Computed values

Within r²SCAN, AcAlSeO6 (space group P312) is found to have an electric field gradient V_zz at Se of 0.018 ×10²¹ V/m², a Se-site field-gradient asymmetry parameter of 0.00, an electric field gradient V_zz at O of 14.2 ×10²¹ V/m², an O-site field-gradient asymmetry parameter of 0.16, a modulus of the oxygen nuclear quadrupole coupling e²Qq/h of 8.77 MHz and a highest O NQR frequency of 2.62 MHz.
Mn7FeO10Cl3 (space group Fm-3m) was studied in r2SCAN+U, where its Mn–O nearest-neighbor distance equals 1.86 Å, its Fe–O nearest-neighbor distance equals 2.03 Å and its Mn–Cl nearest-neighbor distance equals 2.58 Å.
C14H17BF2N4 (space group P-1) was studied in r2SCAN+rVV10, where its ΔE(VB1–VB2) equals 0.10 eV.
CaZnAs2 (space group P4/nmm) was studied in r²SCAN, where its reflectance at 450 nm equals 33 %, its reflectance at 550 nm equals 23 %, its reflectance at 633 nm equals 31 % and its reflectance at 650 nm equals 36 %.
Within r2SCAN+U, Na4BaCu3F12 (space group Im-3) is found to have a net spin moment of 0.1 μB/atom.
BiIn3Te2 (space group I4/mmm) was studied in r2SCAN+rVV10, where its ω_p equals 5.82 eV, its RMS Fermi velocity equals 10.8 ×10⁵ m/s, its λ × ρ_0 equals 16.1 ×10⁻¹⁶ Ω m², its ħω_p,min equals 4.53 eV, its largest intraband plasma frequency equals 6.37 eV and its figure of merit ρλ along the optimal transport axis equals 13.2 ×10⁻¹⁶ Ω m².
Within r²SCAN, CrMnB2 (space group Amm2) is found to have an average partial charge on chromium by Bader partitioning of 0.86 e, an average partial charge on manganese by Bader partitioning of 0.70 e and an average partial charge on boron by Bader partitioning of -0.78 e.
La3NiIr2Sn3 (space group P-62m) was studied in r²SCAN (remark: metallic, and in good metals electrons carry most of the heat), where its bulk modulus divided by modulus of rigidity equals 2.23, its longitudinal wave speed c_L equals 4.07 km/s, its shear wave velocity equals 2.16 km/s, its average speed of sound equals 2.41 km/s, its Debye temperature equals 253 K and its minimum lattice contribution to the thermal conductivity equals 0.58 W m-1 K-1.
Within r²SCAN, CrAs4 (space group C2/c) is found to have an average volume per atom of 20 Å3/atom.
AgZn2Al (space group Pmmm) was studied in r²SCAN, where its C_abs/V of a small sphere in water (400–700 nm) equals 8.8 μm²/μm³ and its C_abs/V of a small sphere in water (700–1350 nm) equals 1.9 μm²/μm³.
Within r²SCAN, Li3CdSi (space group Cmcm) is found to have a Cd 4d projected DOS at the Fermi level (states/eV per Cd atom) of 0.007 and a Si 3p projected DOS at the Fermi level (states/eV per Si atom) of 0.50.
SrAg3Mn4O12 (space group Im-3) was studied in r2SCAN+U, where its average Bader volume per Ag atom equals 13.1 Å3, its average Bader volume per Sr atom equals 14.0 Å3, its average Bader volume per Mn atom equals 7.3 Å3 and its average Bader volume per O atom equals 10.8 Å3.
BaIrGe (space group P4/nmm) was studied in r2SCAN+rVV10, where its C11 equals 121 GPa, its C12 equals 31.9 GPa, its C13 equals 14.9 GPa, its C33 equals 25.9 GPa, its C44 equals 9.6 GPa and its C66 equals 61.4 GPa.
Within HSE06, LaAgTe2 (space group P21/c) is found to have a calculated VBM–CBM gap of 1.9 eV.
Within r2SCAN+rVV10, Ag3TeS3Br (space group R3m) is found to have a modulus of the sulfur nuclear quadrupole coupling e²Qq/h of 30.8 MHz, a highest S NQR frequency of 16.1 MHz, an electric field gradient V_zz at Br of -13.1 ×10²¹ V/m², a Br-site field-gradient asymmetry parameter of 0.00, a modulus of the bromine nuclear quadrupole coupling e²Qq/h of 97.5 MHz and a highest Br NQR frequency of 48.7 MHz.
Within r²SCAN, Am3TaO7 (space group Cmcm) is found to have a Ta–O nearest-neighbor distance of 1.99 Å and an Am–O nearest-neighbor distance of 2.27 Å.
La2ScMg6 (space group P6/mmm) was studied in r²SCAN, where its C11 equals 83.6 GPa, its C12 equals 21.1 GPa, its C13 equals 17.7 GPa, its C33 equals 65.7 GPa and its C44 equals 18.1 GPa.
Within r²SCAN, La2Sn (space group I4/mmm) is found to have a reflection dip wavelength λ_dip of 510 nm and a reflectance at the dip minimum of 53 %.
TiNb4Sn (space group Cmmm) was studied in r²SCAN, where its net spin moment equals 0.0 μB/atom.
Within r²SCAN, LaScPd3 (space group P21/c) is found to have a density of states at the Fermi level of 0.51 per eV per atom.
C18H38Cl4CrO4Zn2 (space group P-1) was studied in r2SCAN+rVV10, where its H–C nearest-neighbor distance equals 1.09 Å, its C–O nearest-neighbor distance equals 1.45 Å, its Zn–C nearest-neighbor distance equals 1.95 Å, its Cr–O nearest-neighbor distance equals 2.05 Å and its Zn–Cl nearest-neighbor distance equals 2.30 Å.
Within r²SCAN, Hf2ZrPd4As4 (space group Pm) is found to have an ω_p of 0.92 eV, an RMS Fermi velocity of 2.56 ×10⁵ m/s, a λ × ρ_0 of 162 ×10⁻¹⁶ Ω m², a ħω_p,min of 0.68 eV, a largest intraband plasma frequency of 1.06 eV and a figure of merit ρλ along the optimal transport axis of 108 ×10⁻¹⁶ Ω m².
Y3RhIr2ZnIn2 (space group Amm2) was studied in r²SCAN, where its reflection dip wavelength λ_dip equals 520 nm and its reflectance at the dip minimum equals 50 %.
Within r²SCAN, LaMgCuSi2 (space group I-4m2) is found to have a reflectance at 450 nm of 51 %, a reflectance at 550 nm of 49 %, a reflectance at 633 nm of 48 % and a reflectance at 650 nm of 47 %.